Relaxed structures from a DFT study of Ni(CO)4 adsorbed on Si-terminated NiSi2(111) precovered with 15.6 Ni per nm²

They can include metastable forms and reference structures, such as a clean host or a free molecule. Learned potentials proposed many of the starting structures, and made any amorphous part.

A slab (C4Ni55O4Si72), relaxed in rev-vdW-DF2 with the first 54 atoms held:
135
Lattice="11.5344 0 0 -5.7672 9.9891 0 0 0 30" pbc="T T F"
Si 0 2.22 6
Si 3.845 2.22 6
Si 7.69 2.22 6
Si -1.922 5.55 6
Si 1.922 5.55 6
Si 5.767 5.55 6
Si -3.845 8.879 6
Si 0 8.879 6
Si 3.845 8.879 6
Ni 1.922 1.11 6.785
Ni 5.767 1.11 6.785
Ni 9.612 1.11 6.785
Ni 0 4.44 6.785
Ni 3.845 4.44 6.785
Ni 7.69 4.44 6.785
Ni -1.922 7.769 6.785
Ni 1.922 7.769 6.785
Ni 5.767 7.769 6.785
Si 0 0 7.57
Si 3.845 0 7.57
Si 7.69 0 7.57
Si -1.922 3.33 7.57
Si 1.922 3.33 7.57
Si 5.767 3.33 7.57
Si -3.845 6.659 7.57
Si 0 6.659 7.57
Si 3.845 6.659 7.57
Si 1.922 1.11 9.139
Si 5.767 1.11 9.139
Si 9.612 1.11 9.139
Si 0 4.44 9.139
Si 3.845 4.44 9.139
Si 7.69 4.44 9.139
Si -1.922 7.769 9.139
Si 1.922 7.769 9.139
Si 5.767 7.769 9.139
Ni 0 0 9.924
Ni 3.845 0 9.924
Ni 7.69 0 9.924
Ni -1.922 3.33 9.924
Ni 1.922 3.33 9.924
Ni 5.767 3.33 9.924
Ni -3.845 6.659 9.924
Ni 0 6.659 9.924
Ni 3.845 6.659 9.924
Si 0 2.22 10.709
Si 3.845 2.22 10.709
Si 7.69 2.22 10.709
Si -1.922 5.55 10.709
Si 1.922 5.55 10.709
Si 5.767 5.55 10.709
Si -3.845 8.879 10.709
Si 0 8.879 10.709
Si 3.845 8.879 10.709
Si -1.909 3.323 12.285
Si 1.936 3.323 12.287
Si 5.781 3.324 12.286
Si -3.833 6.652 12.281
Si 0.011 6.653 12.282
Si 3.859 6.654 12.283
Si -5.753 9.977 12.296
Si -1.91 9.979 12.28
Si 1.936 9.98 12.289
Ni 0.011 2.214 13.04
Ni 3.855 2.206 13.034
Ni 7.709 2.219 13.04
Ni -1.916 5.543 13.042
Ni 1.941 5.55 13.036
Ni 5.779 5.545 13.039
Ni -3.818 8.866 13.047
Ni 0.007 8.868 13.04
Ni 3.852 8.862 13.048
Si 1.929 1.098 13.925
Si 5.785 1.111 13.909
Si 9.626 1.09 13.928
Si 0.019 4.44 13.911
Si 3.862 4.424 13.913
Si 7.687 4.436 13.938
Si 5.786 7.77 13.929
Si -1.908 7.754 13.969
Si 1.927 7.765 13.957
Si -0.002 2.219 15.392
Si 3.848 2.188 15.384
Si 7.735 2.219 15.388
Si -1.925 5.51 15.368
Si 1.979 5.542 15.375
Si 5.753 5.568 15.389
Si 3.848 8.844 15.409
Si -3.806 8.875 15.401
Si -0.008 8.903 15.364
Ni 5.804 1.139 16.148
Ni 0.046 4.454 16.145
Ni 1.918 1.099 16.169
Ni 9.634 1.067 16.171
Ni 3.879 4.395 16.154
Ni 7.657 4.441 16.192
Ni -1.888 7.721 16.248
Ni 1.886 7.761 16.221
Ni 5.808 7.783 16.17
Ni 0 2.224 17.611
Ni 3.848 2.197 17.605
Ni 7.729 2.236 17.606
Ni -1.943 5.5 17.567
Ni 1.995 5.547 17.589
Ni 5.744 5.563 17.608
Ni 3.83 8.828 17.635
Ni -3.778 8.868 17.625
Ni -0.007 8.912 17.559
Si 0.016 6.628 17.716
Si -3.827 6.656 18.03
Si 5.783 3.336 18.099
Si -5.753 9.969 18.11
Si 1.94 9.984 18.12
Si 1.932 3.324 18.152
Si -1.902 9.973 18.245
Si -1.902 3.32 18.279
Si 3.844 6.661 18.353
Ni 1.924 1.104 18.724
Ni 5.792 1.123 18.686
Ni 9.627 1.084 18.722
Ni 3.857 4.416 18.732
Ni 0.022 4.481 18.669
Ni 5.8 7.768 18.715
Ni 7.685 4.446 18.788
Ni 1.849 7.755 18.822
Ni -1.751 7.707 18.915
C -0.569 7.685 20.322
O 0.621 7.745 20.504
O 7.893 4.943 21.033
C -3.06 5.932 21.215
Ni -2.123 7.443 21.471
C -3.182 8.918 21.587
O -3.844 9.85 21.698
C -1.139 7.307 22.97
O -0.512 7.212 23.925

A slab (C4Ni55O4Si72), relaxed in rev-vdW-DF2 with the first 54 atoms held:
135
Lattice="11.5344 0 0 -5.7672 9.9891 0 0 0 30" pbc="T T F"
Si 0 2.22 6
Si 3.845 2.22 6
Si 7.69 2.22 6
Si -1.922 5.55 6
Si 1.922 5.55 6
Si 5.767 5.55 6
Si -3.845 8.879 6
Si 0 8.879 6
Si 3.845 8.879 6
Ni 1.922 1.11 6.785
Ni 5.767 1.11 6.785
Ni 9.612 1.11 6.785
Ni 0 4.44 6.785
Ni 3.845 4.44 6.785
Ni 7.69 4.44 6.785
Ni -1.922 7.769 6.785
Ni 1.922 7.769 6.785
Ni 5.767 7.769 6.785
Si 0 0 7.57
Si 3.845 0 7.57
Si 7.69 0 7.57
Si -1.922 3.33 7.57
Si 1.922 3.33 7.57
Si 5.767 3.33 7.57
Si -3.845 6.659 7.57
Si 0 6.659 7.57
Si 3.845 6.659 7.57
Si 1.922 1.11 9.139
Si 5.767 1.11 9.139
Si 9.612 1.11 9.139
Si 0 4.44 9.139
Si 3.845 4.44 9.139
Si 7.69 4.44 9.139
Si -1.922 7.769 9.139
Si 1.922 7.769 9.139
Si 5.767 7.769 9.139
Ni 0 0 9.924
Ni 3.845 0 9.924
Ni 7.69 0 9.924
Ni -1.922 3.33 9.924
Ni 1.922 3.33 9.924
Ni 5.767 3.33 9.924
Ni -3.845 6.659 9.924
Ni 0 6.659 9.924
Ni 3.845 6.659 9.924
Si 0 2.22 10.709
Si 3.845 2.22 10.709
Si 7.69 2.22 10.709
Si -1.922 5.55 10.709
Si 1.922 5.55 10.709
Si 5.767 5.55 10.709
Si -3.845 8.879 10.709
Si 0 8.879 10.709
Si 3.845 8.879 10.709
Si -1.91 3.322 12.28
Si 1.936 3.323 12.284
Si 5.782 3.326 12.29
Si 0.012 6.65 12.288
Si -3.834 6.651 12.278
Si 3.864 6.656 12.294
Si -5.754 9.981 12.281
Si -1.912 9.979 12.289
Si 1.939 9.983 12.28
Ni 0.013 2.212 13.039
Ni 3.851 2.216 13.037
Ni 7.709 2.209 13.04
Ni -1.92 5.544 13.037
Ni 1.937 5.536 13.04
Ni -3.84 8.86 13.039
Ni 0.021 8.872 13.034
Ni 5.793 5.548 13.052
Ni 3.859 8.885 13.051
Si 1.936 1.086 13.913
Si 5.77 1.104 13.91
Si 0 4.437 13.912
Si 3.874 4.441 13.929
Si -1.905 7.771 13.912
Si 1.942 7.754 13.92
Si 9.634 1.111 13.968
Si 7.703 4.425 13.957
Si 5.767 7.764 13.962
Si 0.056 2.217 15.369
Si 3.832 2.238 15.388
Si 7.685 2.173 15.365
Si 1.942 5.51 15.391
Si -1.936 5.58 15.377
Si 5.818 5.553 15.414
Si -3.84 8.828 15.388
Si 0.046 8.873 15.383
Si 3.827 8.895 15.396
Ni -0.024 4.446 16.146
Ni 1.953 1.045 16.151
Ni 5.736 1.098 16.15
Ni 9.663 1.135 16.246
Ni 7.732 4.374 16.222
Ni 3.902 4.454 16.171
Ni 1.948 7.722 16.163
Ni -1.878 7.794 16.153
Ni 5.733 7.779 16.225
Ni 0.069 2.215 17.576
Ni 3.823 2.231 17.607
Ni 7.68 2.16 17.56
Ni 1.933 5.505 17.61
Ni -1.949 5.592 17.592
Ni 5.845 5.552 17.639
Ni -3.834 8.809 17.607
Ni 0.038 8.874 17.604
Ni 3.83 8.923 17.611
Si -1.891 3.331 17.718
Si -5.751 9.981 17.977
Si 5.782 3.326 18.103
Si 0.017 6.643 18.131
Si 3.874 6.657 18.065
Si -1.92 9.972 18.077
Si 1.937 3.321 18.349
Si 1.941 9.98 18.299
Si -3.829 6.633 18.395
Ni 1.926 1.066 18.707
Ni 5.753 1.104 18.687
Ni -0.036 4.419 18.677
Ni 3.881 4.451 18.722
Ni 1.946 7.74 18.705
Ni -1.888 7.77 18.729
Ni 7.754 4.357 18.822
Ni 5.76 7.771 18.808
Ni 9.598 1.237 18.904
C 9.019 2.282 20.299
O 8.389 3.292 20.496
O 5.349 8.361 20.91
C 4.86 9.404 21.085
Ni 9.891 1.001 21.461
C -0.373 2.114 22.124
C 8.465 0.736 22.542
O 0.433 2.824 22.524
O 7.559 0.569 23.224

A slab (C4Ni55O4Si72), relaxed in rev-vdW-DF2 with the first 54 atoms held:
135
Lattice="11.5344 0 0 -5.7672 9.9891 0 0 0 30" pbc="T T F"
Si 0 2.22 6
Si 3.845 2.22 6
Si 7.69 2.22 6
Si -1.922 5.55 6
Si 1.922 5.55 6
Si 5.767 5.55 6
Si -3.845 8.879 6
Si 0 8.879 6
Si 3.845 8.879 6
Ni 1.922 1.11 6.785
Ni 5.767 1.11 6.785
Ni 9.612 1.11 6.785
Ni 0 4.44 6.785
Ni 3.845 4.44 6.785
Ni 7.69 4.44 6.785
Ni -1.922 7.769 6.785
Ni 1.922 7.769 6.785
Ni 5.767 7.769 6.785
Si 0 0 7.57
Si 3.845 0 7.57
Si 7.69 0 7.57
Si -1.922 3.33 7.57
Si 1.922 3.33 7.57
Si 5.767 3.33 7.57
Si -3.845 6.659 7.57
Si 0 6.659 7.57
Si 3.845 6.659 7.57
Si 1.922 1.11 9.139
Si 5.767 1.11 9.139
Si 9.612 1.11 9.139
Si 0 4.44 9.139
Si 3.845 4.44 9.139
Si 7.69 4.44 9.139
Si -1.922 7.769 9.139
Si 1.922 7.769 9.139
Si 5.767 7.769 9.139
Ni 0 0 9.924
Ni 3.845 0 9.924
Ni 7.69 0 9.924
Ni -1.922 3.33 9.924
Ni 1.922 3.33 9.924
Ni 5.767 3.33 9.924
Ni -3.845 6.659 9.924
Ni 0 6.659 9.924
Ni 3.845 6.659 9.924
Si 0 2.22 10.709
Si 3.845 2.22 10.709
Si 7.69 2.22 10.709
Si -1.922 5.55 10.709
Si 1.922 5.55 10.709
Si 5.767 5.55 10.709
Si -3.845 8.879 10.709
Si 0 8.879 10.709
Si 3.845 8.879 10.709
Si -1.909 3.326 12.287
Si 1.933 3.319 12.289
Si 5.783 3.326 12.282
Si -3.828 6.653 12.283
Si 0.01 6.65 12.284
Si 3.861 6.651 12.283
Si -5.751 9.977 12.287
Si -1.912 9.977 12.283
Si 1.936 9.981 12.296
Ni 0.008 2.207 13.04
Ni 3.863 2.208 13.035
Ni 7.704 2.224 13.044
Ni -1.909 5.545 13.047
Ni 1.934 5.545 13.035
Ni 5.783 5.544 13.036
Ni -3.829 8.868 13.046
Ni 0.002 8.864 13.046
Ni 3.868 8.865 13.043
Si 1.933 1.104 13.918
Si 5.791 1.099 13.921
Si 9.616 1.096 13.929
Si 0.013 4.428 13.919
Si 3.854 4.43 13.906
Si 1.939 7.769 13.921
Si 7.705 4.443 13.962
Si -1.919 7.756 13.982
Si 5.79 7.759 13.962
Si -0.015 2.193 15.394
Si 3.875 2.194 15.375
Si 7.71 2.239 15.397
Si -1.887 5.532 15.393
Si 5.762 5.53 15.367
Si 1.932 5.559 15.377
Si -3.829 8.894 15.392
Si 0.008 8.864 15.387
Si 3.888 8.861 15.397
Ni 3.836 4.409 16.143
Ni 1.937 1.131 16.157
Ni 5.812 1.095 16.162
Ni 9.603 1.083 16.174
Ni 0.041 4.407 16.157
Ni 7.704 4.47 16.232
Ni 5.823 7.733 16.232
Ni 1.954 7.779 16.163
Ni -1.917 7.753 16.262
Ni -0.011 2.194 17.615
Ni 3.868 2.2 17.587
Ni 7.717 2.253 17.619
Ni -1.887 5.524 17.599
Ni 5.741 5.517 17.56
Ni 1.932 5.556 17.589
Ni -3.835 8.897 17.599
Ni 0.002 8.86 17.596
Ni 3.903 8.859 17.618
Si -3.832 6.649 17.89
Si 1.927 3.314 18.068
Si 5.782 3.315 18.145
Si -1.908 9.97 18.15
Si 1.946 9.984 18.099
Si -1.91 3.328 18.242
Si 0.007 6.652 18.158
Si 3.857 6.651 18.152
Si -5.746 9.971 18.249
Ni 1.947 1.113 18.714
Ni 5.789 1.098 18.698
Ni 9.616 1.093 18.732
Ni 0.03 4.429 18.712
Ni 3.84 4.419 18.686
Ni 1.939 7.769 18.7
Ni 7.676 4.487 18.837
Ni 5.817 7.708 18.836
Ni -1.948 7.738 18.893
Ni 7.463 6.508 20.32
C -1.358 8.066 20.53
C 5.74 7.437 20.648
C 7.422 4.553 20.652
O -0.864 8.345 21.533
O 7.253 3.922 21.622
O 5.103 7.592 21.616
C -3.512 6.843 21.982
O -3.212 7.024 23.073

A slab (C4Ni55O4Si72), relaxed in rev-vdW-DF2 with the first 54 atoms held:
135
Lattice="11.5344 0 0 -5.7672 9.9891 0 0 0 30" pbc="T T F"
Si 0 2.22 6
Si 3.845 2.22 6
Si 7.69 2.22 6
Si -1.922 5.55 6
Si 1.922 5.55 6
Si 5.767 5.55 6
Si -3.845 8.879 6
Si 0 8.879 6
Si 3.845 8.879 6
Ni 1.922 1.11 6.785
Ni 5.767 1.11 6.785
Ni 9.612 1.11 6.785
Ni 0 4.44 6.785
Ni 3.845 4.44 6.785
Ni 7.69 4.44 6.785
Ni -1.922 7.769 6.785
Ni 1.922 7.769 6.785
Ni 5.767 7.769 6.785
Si 0 0 7.57
Si 3.845 0 7.57
Si 7.69 0 7.57
Si -1.922 3.33 7.57
Si 1.922 3.33 7.57
Si 5.767 3.33 7.57
Si -3.845 6.659 7.57
Si 0 6.659 7.57
Si 3.845 6.659 7.57
Si 1.922 1.11 9.139
Si 5.767 1.11 9.139
Si 9.612 1.11 9.139
Si 0 4.44 9.139
Si 3.845 4.44 9.139
Si 7.69 4.44 9.139
Si -1.922 7.769 9.139
Si 1.922 7.769 9.139
Si 5.767 7.769 9.139
Ni 0 0 9.924
Ni 3.845 0 9.924
Ni 7.69 0 9.924
Ni -1.922 3.33 9.924
Ni 1.922 3.33 9.924
Ni 5.767 3.33 9.924
Ni -3.845 6.659 9.924
Ni 0 6.659 9.924
Ni 3.845 6.659 9.924
Si 0 2.22 10.709
Si 3.845 2.22 10.709
Si 7.69 2.22 10.709
Si -1.922 5.55 10.709
Si 1.922 5.55 10.709
Si 5.767 5.55 10.709
Si -3.845 8.879 10.709
Si 0 8.879 10.709
Si 3.845 8.879 10.709
Si -1.91 3.322 12.285
Si 1.937 3.326 12.29
Si 5.779 3.322 12.28
Si -3.833 6.65 12.288
Si 0.018 6.656 12.294
Si 3.855 6.651 12.278
Si -5.758 9.979 12.289
Si -1.907 9.983 12.28
Si 1.935 9.981 12.281
Ni 0.006 2.216 13.037
Ni 3.864 2.209 13.04
Ni 7.703 2.212 13.039
Ni -1.908 5.535 13.04
Ni 5.769 5.543 13.037
Ni -3.824 8.872 13.034
Ni 3.849 8.86 13.039
Ni 1.948 5.548 13.052
Ni 0.014 8.885 13.051
Si 1.925 1.103 13.909
Si 9.625 1.085 13.914
Si 0.028 4.441 13.929
Si 7.689 4.437 13.912
Si -1.903 7.754 13.92
Si 5.784 7.771 13.912
Si 5.789 1.111 13.968
Si 3.857 4.424 13.957
Si 1.922 7.763 13.962
Si -0.013 2.237 15.388
Si 3.84 2.173 15.365
Si 7.744 2.216 15.37
Si -1.904 5.51 15.391
Si 1.972 5.552 15.413
Si 5.754 5.579 15.377
Si 3.848 8.828 15.388
Si -3.8 8.872 15.383
Si -0.018 8.894 15.396
Ni 1.891 1.096 16.15
Ni 7.665 4.445 16.146
Ni 9.642 1.045 16.151
Ni 5.817 1.134 16.246
Ni 3.886 4.374 16.222
Ni 0.056 4.453 16.172
Ni -1.897 7.722 16.162
Ni 1.889 7.778 16.225
Ni 5.809 7.793 16.153
Ni -0.023 2.23 17.608
Ni 3.834 2.16 17.56
Ni 7.757 2.213 17.576
Ni -1.913 5.504 17.61
Ni 1.998 5.55 17.639
Ni 5.741 5.591 17.592
Ni 3.855 8.809 17.607
Ni -3.809 8.872 17.603
Ni -0.015 8.922 17.611
Si 5.798 3.33 17.718
Si 1.937 9.98 17.98
Si 1.936 3.325 18.105
Si -3.829 6.641 18.133
Si 0.028 6.656 18.065
Si 5.768 9.971 18.078
Si -1.909 3.32 18.347
Si -1.905 9.979 18.292
Si 3.86 6.632 18.392
Ni 1.908 1.103 18.687
Ni 9.614 1.066 18.708
Ni 0.035 4.45 18.723
Ni 7.652 4.417 18.678
Ni -1.9 7.74 18.704
Ni 5.8 7.769 18.729
Ni 3.908 4.357 18.822
Ni 1.915 7.769 18.808
Ni 5.751 1.236 18.903
C 5.167 2.279 20.297
O 4.545 3.294 20.495
O 1.509 8.359 20.908
C 0.996 9.391 21.084
Ni 5.985 0.966 21.464
C 7.203 2.071 22.226
C 4.502 0.65 22.451
O 7.98 2.775 22.691
O 3.555 0.45 23.067

A slab (C4Ni55O4Si72), relaxed in rev-vdW-DF2 with the first 54 atoms held:
135
Lattice="11.5344 0 0 -5.7672 9.9891 0 0 0 30" pbc="T T F"
Si 0 2.22 6
Si 3.845 2.22 6
Si 7.69 2.22 6
Si -1.922 5.55 6
Si 1.922 5.55 6
Si 5.767 5.55 6
Si -3.845 8.879 6
Si 0 8.879 6
Si 3.845 8.879 6
Ni 1.922 1.11 6.785
Ni 5.767 1.11 6.785
Ni 9.612 1.11 6.785
Ni 0 4.44 6.785
Ni 3.845 4.44 6.785
Ni 7.69 4.44 6.785
Ni -1.922 7.769 6.785
Ni 1.922 7.769 6.785
Ni 5.767 7.769 6.785
Si 0 0 7.57
Si 3.845 0 7.57
Si 7.69 0 7.57
Si -1.922 3.33 7.57
Si 1.922 3.33 7.57
Si 5.767 3.33 7.57
Si -3.845 6.659 7.57
Si 0 6.659 7.57
Si 3.845 6.659 7.57
Si 1.922 1.11 9.139
Si 5.767 1.11 9.139
Si 9.612 1.11 9.139
Si 0 4.44 9.139
Si 3.845 4.44 9.139
Si 7.69 4.44 9.139
Si -1.922 7.769 9.139
Si 1.922 7.769 9.139
Si 5.767 7.769 9.139
Ni 0 0 9.924
Ni 3.845 0 9.924
Ni 7.69 0 9.924
Ni -1.922 3.33 9.924
Ni 1.922 3.33 9.924
Ni 5.767 3.33 9.924
Ni -3.845 6.659 9.924
Ni 0 6.659 9.924
Ni 3.845 6.659 9.924
Si 0 2.22 10.709
Si 3.845 2.22 10.709
Si 7.69 2.22 10.709
Si -1.922 5.55 10.709
Si 1.922 5.55 10.709
Si 5.767 5.55 10.709
Si -3.845 8.879 10.709
Si 0 8.879 10.709
Si 3.845 8.879 10.709
Si -1.906 3.318 12.287
Si 1.933 3.318 12.283
Si 5.781 3.322 12.296
Si 0.011 6.649 12.289
Si -3.831 6.655 12.287
Si 3.86 6.655 12.282
Si -5.75 9.983 12.283
Si -1.912 9.98 12.284
Si 1.939 9.981 12.283
Ni 0.017 2.209 13.046
Ni 3.847 2.204 13.046
Ni 7.713 2.206 13.043
Ni -1.914 5.537 13.04
Ni 1.941 5.538 13.035
Ni 5.781 5.554 13.044
Ni -3.831 8.875 13.047
Ni 0.012 8.875 13.035
Ni 3.861 8.874 13.036
Si 5.783 1.11 13.921
Si 0.011 4.434 13.918
Si 3.868 4.429 13.921
Si 7.694 4.426 13.929
Si -1.909 7.758 13.919
Si 1.932 7.76 13.906
Si 1.926 1.097 13.982
Si 9.635 1.099 13.962
Si 5.782 7.772 13.962
Si 0.016 2.235 15.391
Si 3.853 2.204 15.387
Si 7.733 2.2 15.397
Si -1.937 5.524 15.394
Si 1.953 5.524 15.374
Si 5.788 5.569 15.397
Si -3.81 8.862 15.393
Si 0.01 8.889 15.377
Si 3.84 8.861 15.367
Ni 1.914 7.738 16.143
Ni 5.798 1.12 16.163
Ni 9.668 1.074 16.232
Ni 3.89 4.425 16.162
Ni 7.681 4.412 16.174
Ni 0.014 4.461 16.156
Ni -1.881 7.737 16.157
Ni 5.78 7.799 16.232
Ni 1.928 1.093 16.262
Ni 0.01 2.237 17.598
Ni 3.847 2.201 17.596
Ni 7.748 2.198 17.619
Ni -1.933 5.524 17.615
Ni 1.945 5.529 17.586
Ni 5.796 5.582 17.618
Ni 3.818 8.848 17.56
Ni -3.81 8.853 17.6
Ni 0.011 8.886 17.59
Si -5.754 9.979 17.89
Si 1.937 3.31 18.15
Si 5.791 3.324 18.099
Si 0.005 6.643 18.068
Si 3.86 6.645 18.139
Si -1.9 3.311 18.247
Si -3.833 6.657 18.243
Si -1.915 9.981 18.159
Si 1.935 9.98 18.159
Ni 5.783 1.11 18.701
Ni 0.025 4.443 18.713
Ni 3.867 4.428 18.698
Ni 7.694 4.422 18.732
Ni 1.918 7.747 18.686
Ni -1.892 7.759 18.712
Ni 9.664 1.049 18.837
Ni 5.753 7.815 18.835
Ni 1.897 1.078 18.893
Ni 5.542 9.836 20.32
C 2.483 1.413 20.53
C 5.481 7.879 20.648
C 9.6 0.794 20.653
O 2.974 1.697 21.533
O 8.969 0.967 21.623
O 5.296 7.249 21.616
C 0.345 0.162 21.983
O 0.654 0.327 23.073
